Computed values

According to r2SCAN, orthorhombic HfNb3C (hafnium niobium carbide) (space group Pnma) has a surface energy γ of the lowest-energy face in its most stable termination at the carbon-rich limit of 2.18 J m⁻² and an electron work function for the energetically most favorable surface orientation and termination in the carbon-rich limit of 4.05 eV.
At the r2SCAN level, Hf3SiC2 (space group P63/mmc) shows a surface energy γ of the lowest-energy face in its most stable termination at the carbon-rich limit of 2.06 J m⁻² and an electron work function for the energetically most favorable surface orientation and termination in the carbon-rich limit of 3.36 eV.
According to r2SCAN, rhombohedral La2C (lanthanum carbide) (space group R-3m) has a surface energy γ of the lowest-energy face in its most stable termination at the carbon-rich limit of 0.48 J m⁻² and an electron work function for the energetically most favorable surface orientation and termination in the carbon-rich limit of 3.41 eV.
At the r2SCAN level, rhombohedral TiNb2C2 (titanium niobium carbide) (space group R-3m) (rich: C) shows a surface energy γ of the lowest-energy face in its most stable termination at the carbon-rich limit of 2.25 J m⁻² and an electron work function for the energetically most favorable surface orientation and termination in the carbon-rich limit of 4.27 eV.